DFT results

the learned potential PET-MAD (on structures that it relaxed and DFT didn't) predicts that pyrochlore NaSbO₃ (ion: Na, by: vacancy) has a Na vacancy migration barrier from a machine-learned potential of 0.70 eV and a MLIP migration energy for three-dimensional vacancy-mediated Na diffusion of 0.70 eV. r2SCAN meta-GGA predicts that BaCa₂ (Fd3̄m) has a V/N of 53.4 Å3/atom. GGA-PBE predicts that Ca3Be4(N3)2N4 (P4) has a total magnetic moment per atom of 0.00 Bohr magnetons per atom. r²SCAN+rVV10 predicts that Pb₃P₂S₈ (P2₁3) has a V/N of 25.1 Å3/atom. HSE06 hybrid DFT gives SrI₂ (Pnma) a calculated bandgap energy of 4.67 eV. GGA-PBE predicts that Mo2SiS (Imm2) (no spin) has a V/N of 14.8 Å3/atom. GGA-PBE gives scheelite-type RbTcO₄ a total magnetic moment per atom of 0.00 Bohr magnetons per atom. r²SCAN+rVV10 gives AlIrS₃ (R3c) a formation energy of -0.85 eV atom⁻¹.